DFT results

## monoclinic In8 Mg3 S16 Zn1 [#10]
DFT (r2SCAN) results
density ρ: 4.21 g/cm³
ΔE vs. competing phases: 18 meV atom⁻¹
energy of cohesion: 3.58 eV atom⁻¹